Simulation summary

O interstitial in 1:1:4 (In:Ga:Zn) amorphous In-Ga-Zn oxide, at a site where it rests at charge 0 as a peroxide ion, with O bonded to Zn at 2.03 Å, Zn at 2.10 Å, Zn at 2.11 Å, and O bonded to Zn at 1.96 Å, In at 2.26 Å / DD-PBE0 (remark: a learned potential made the glass; not checked against measurements, and a related check on crystals missed; a single hole may be bound too weakly; one site in one model) / effective correlation energy U: -0.84 eV
thermal ALD of Ru on Ru(0001) from Ru(cymene)(chd), then O2, then NH3, doses: 10 Pa for 2 s then 100 Pa for 10 s then 100 Pa for 10 s, with 5 s purges, chd: 1,3-cyclohexadiene, cymene: p-cymene / a mean-field microkinetic model on optB88-vdW//rev-vdW-DF2 (worse than guessing on published processes) (remark: this model missed its lab check; the model has no sink for the precursor's carbon, so any that stays limits growth; no sign that the precursor is stable) / highest temperature of the ALD window (scanned from 50 to 400 °C): 400 °C
Si2CN4 (space group Aea2), Ge on C's site / DFT (r2SCAN) (remark: this charge state isn't settled) / distance from the Ge atom to its nearest neighbour, N (charge -4): 1.82 Å / displacement of the Ge atom from the lattice site (charge -4): 1.43 Å
the reaction Mo(N(CH3)2)4* → Mo(N(CH3)2)3* + N(CH3)2* on Si-terminated hexagonal MoSi2(10-11) / harmonic transition-state theory on RPBE//rev-vdW-DF2 (remark: the saddle has no imaginary mode on a rigid slab; further bonds break past the saddle; the reactant is unbound in this method, so this means little) / log10 of the forward rate constant in s⁻¹ (200 °C): 12.9 / log10 of the forward rate constant in s⁻¹ (300 °C): 12.9 / log10 of the forward rate constant in s⁻¹ (400 °C): 12.9